DFT results

Crystal & Space group & Method & Result \\
\hline
rhombohedral Ru3La11C18 & R-3, No. 148 & r²SCAN & Bader volume averaged over La sites 21.9 Å3; Bader volume averaged over Ru sites 24.8 Å3; Bader volume averaged over C sites 13.6 Å3 \\
triclinic C20H11F2NO2 & P-1, No. 2 & r2SCAN+rVV10 & Bader volume averaged over C sites 9.9 Å3; Bader volume averaged over H sites 6.6 Å3; Bader volume averaged over O sites 15.6 Å3; Bader volume averaged over N sites 15.7 Å3; Bader volume averaged over F sites 15.8 Å3 \\
cubic SnIrNiHf & F-43m, No. 216 & r²SCAN & Bader volume averaged over Hf sites 12.7 Å3; Bader volume averaged over Ni sites 13.6 Å3; Bader volume averaged over Ir sites 22.0 Å3; Bader volume averaged over Sn sites 16.9 Å3 \\
triclinic Ir5Ru2Ni2 & P-1, No. 2 & r²SCAN & Bader volume averaged over Ni sites 9.8 Å3; Bader volume averaged over Ru sites 12.7 Å3; Bader volume averaged over Ir sites 14.9 Å3 \\